Calculated properties

We ran GGA-PBEsol on Ba3As2O8 (R-3m, no. 166) and found that its formation energy is -2.38 eV per atom. Experimentally, it has a formation enthalpy of -3421.7 kJ/mol (298.15 K).
We ran GGA-PBE on a sheet of HfSSe (Cm) (2 layers) and found that its hole mass (harmonic mean over directions) is 0.200 m_e.